compound; space group; system; method; remark; result
Zn₂STe; R3m; (0001)-plane biaxial strain: -0.8%; Stillinger-Weber (force field); -; "energy relative to the unstrained cell 2.045 meV/atom; mean in-plane stress, positive in tension -1.733 GPa"
In2Ga2P3As; R3m; +3% uniaxial strain along [0001], other dimensions held; GFN1-xTB (tight binding); -; "energy relative to the unstrained cell 8.568 meV/atom; uniaxial stress, positive in tension 3.680 GPa"
NiAs-type MoN; P63/mmc; -0.8% biaxial strain in the (11-20) plane; SevenNet-l3i5 (machine-learned potential); -; "energy relative to the unstrained cell 2.387 meV/atom; mean in-plane stress, positive in tension -4.671 GPa"
SrHfTa₂O₈; Cm; (001)-plane biaxial strain: +0.75%; DFT (PBEsol); -; "energy relative to the unstrained cell 0.636 meV/atom; mean in-plane stress, positive in tension 1.443 GPa"
SiCl₃; C2/m; [010]–[100] shear strain: +6.75%; DFT-LDA; -; "energy relative to the unstrained cell 2.976 meV/atom; shear stress 0.554 GPa"
Hf₄S₇Se; P3m1; (0001)-plane biaxial strain: -1.5%; MACE-MPA-0+D3(BJ) (machine-learned potential); -; "energy relative to the unstrained cell 5.582 meV/atom; mean in-plane stress, positive in tension -2.803 GPa"
zinc pyroarsenate (Zn₂As₂O₇); C2/m; (100)-plane biaxial strain: +1.5%; DFT (PBE); -; "energy relative to the unstrained cell 2.891 meV/atom; mean in-plane stress, positive in tension 2.606 GPa"
HfPtSe₄; P2/m; (100)-plane biaxial strain: -2%; PET-OMat-S+D3(BJ) (machine-learned potential); -; "energy relative to the unstrained cell 6.100 meV/atom; mean in-plane stress, positive in tension -2.152 GPa"
WMo₃S₈; Pmm2; +2% biaxial (010) strain at constant perpendicular cell length; MACE-MPA-0+D3(BJ) (machine-learned potential); -; "energy relative to the unstrained cell 15.20 meV/atom; mean in-plane stress, positive in tension 6.446 GPa"
Ba2SrTi3O9; Cmmm; +2% biaxial strain in the (001) plane, other dimensions held; DFT (PBEsol); -; "energy relative to the unstrained cell 11.83 meV/atom; mean in-plane stress, positive in tension 7.706 GPa"
Zn₃S₂Se; Imm2; (010)-plane biaxial strain: -3%; revPBE; -; "energy relative to the unstrained cell 13.94 meV/atom; mean in-plane stress, positive in tension -3.501 GPa"
Pt2Mo-type VNi₂; Immm; under uniaxial strain of -2% in the [010] direction; MEAM (force field); doubtful: it relaxed to a cell whose proportions differ from the given one's by over 8%; "energy relative to the unstrained cell 6.853 meV/atom; uniaxial stress, positive in tension -8.589 GPa"